Simulation summary

When gaseous TiS (name: titanium monosulfide) is calculated with ωB97M-V//ωB97X-D3(BJ) (remark: spin-contaminated), the Ti 4s weight in the excess-electron MO of the relaxed anion is 74 %, the Ti 3d weight in the excess-electron MO of the relaxed anion is 6 %, the excess-electron orbital weight outside the occupied free-atom shells (relaxed anion) is 15 % and the root-mean-square (RMS) radius of the orbital occupied by the extra electron in the geometry-optimized anion is 2.4 Å.